rigid-ion Morse (force field) gives Mg4SnSiO8 [F-43m, No. 216] a minimum optical phonon frequency ω_min at the Γ point (imaginary modes negative) of 150.0 cm-1.
rigid-ion Morse (force field) predicts that rutile-type ZrO2 [P42/mnm, No. 136] (at 4 GPa) (remark: without LO-TO splitting) has an ω_max(Γ) of 955 cm-1. Experiment gives ZrO2 (monoclinic, P21/c) at ambient pressure a highest zone-centre phonon of 757 cm⁻¹ (highest Raman-active mode, Raman spectroscopy).
LDA (VWN) gives Al2BPAs2 [P3m1, No. 156] a calculated minimum direct band gap of 0.400 eV.
r2SCAN+D3(BJ)-ATM gives Rb4OBrI [I4mm] a conduction-band effective mass of 0.38 m₀.
rev-vdW-DF2 gives Sc3RuAg2 [P4/mmm, No. 123] a calculated band gap of 0.00 eV.
DFT-r2SCAN gives MnFe2In [Fm-3m] (remark: not the ground state; doubtful; without LO-TO splitting) an ω_max(Γ) of 188 cm-1.
vdW-DF2 gives Ni6InSb [P-6m2, No. 187] a calculated band gap of 0.00 eV.
SCAN+rVV10 gives Ta3In [P4/mmm, No. 123] an E_form of -0.01 eV atom⁻¹.
DFT-PBEsol predicts that TiMo2 [P4/nmm, No. 129] has a volume of 15.6 Å³ per atom.
DFT (LDA) predicts that La4Se3SAt4 [Cm, No. 8] (remark: doubtful: it includes the strain energy of another functional's geometry) has a ΔH_mix relative to LaSAt (R-3m) and LaSeAt (R-3m) of 4.840 meV atom⁻¹.
DFT-r2SCAN gives TaW2Ti2 [I4/mmm, No. 139] an E_form of 0.02 eV atom⁻¹.
DFT-PBEsol predicts that Sr2TiRuO6 [I4/m] (at 20 GPa) has a net spin moment of 0.17 μ_B/atom.
PET-OMAD-S (machine-learned potential) predicts that Ti6ZnSn [Pm-3, No. 200] has an E_form of -0.22 eV atom⁻¹.
DFT-HSE06 predicts that CoRh2Pt [I-4m2] (remark: doubtful) has a volume of 13.9 Å³ per atom.
DFT-PBEsol gives Ba3La4O9 [R32, No. 155] an E_form of -3.09 eV atom⁻¹.
r2SCAN+D3(BJ) gives Na2MgCl4 [Cmmm, No. 65] a calculated band gap of 6.20 eV.